Simulation summary

Within r²SCAN on PBEsol geometries, Al2Ca as a non-crystalline solid (melt-quench model) (remark: a learned potential made the glass) is found to have a N(E_F) of 0.43 states/(eV atom) and an energy above the Fd-3m crystal of 0.204 eV/atom. Within LDA on PBEsol geometries, amorphous Mo80P20 (melt-quenched) (remark: a learned potential made the glass) is found to have a N(E_F) of 0.75 states/(eV atom). Within PBEsol on rescaled r²SCAN geometries, a free-standing (111) slab, 1.86 nm thick, of Cu [Fm-3m] (slab of 9 atomic layers, ordered F adlayer (9 atoms/nm²) on the top surface) is found to have a DOS at E_F per conductor atom of 0.308 states/(eV atom). Within r2SCAN meta-GGA, a free-standing (110) slab, 1.17 nm thick, of Au [Fm-3m] (8-layer slab) is found to have a density of states at the Fermi level of 0.286 states/(eV atom). Within LDA on PBEsol geometries, randomly placed interstitial O atoms in Ru [P63/mmc] (6.2 per 100 lattice sites) is found to have a density of states at the Fermi level of 0.79 states/(eV atom). Anti-site disordering in RuAl [Pm-3m] (LRO parameter 0.75, ordered = 1, random = 0) was studied in DFT (PBEsol) (remark: run without spin, though such a defect may be magnetic), where its density of states at the Fermi level equals 0.61 states/(eV atom) and its ΔE per atom with respect to the ideal crystal equals 0.129 eV/atom. Ru54Ta36N10 as a non-crystalline solid (melt-quench model) was studied in DFT (PBEsol) (remark: a learned potential made the glass), where its N(E_F) equals 0.73 states/(eV atom). A free-standing [110] nanowire (d = 0.46 nm) of Co [Fm-3m] (periodic cell containing 4 atoms) was studied in r²SCAN on rescaled PBEsol geometries, where its density of states at the Fermi level equals 0.974 states/(eV atom). Within r²SCAN on rescaled PBEsol geometries, a free-standing (110) slab, 1.8 nm thick, of CoAl [Pm-3m] (9-layer slab) is found to have a density of states at the Fermi level of 0.390 states/(eV atom). Within LDA on PBEsol geometries, randomly distributed substitutional Cl on Rh sites in RhAl [Pm-3m] (12% of Rh sites, equivalent to 6.1 per 100 total lattice sites) (remark: many defects may have changed form on relaxing) is found to have a density of states at the Fermi level of 0.26 states/(eV atom). amorphous Cu80O20 (melt-quenched) was studied in r²SCAN on PBEsol geometries (remark: a learned potential made the glass), where its N(E_F) equals 0.26 states/(eV atom). Within RPBE on rescaled r²SCAN geometries, a free-standing (110) slab, 3.11 nm thick, of CuAl2 [I4/mcm] (29-atomic-layer slab with two Al-terminated surfaces, each cleaved 1.35 Å above the underlying Al layer) is found to have a density of states at the Fermi level of 0.364 states/(eV atom).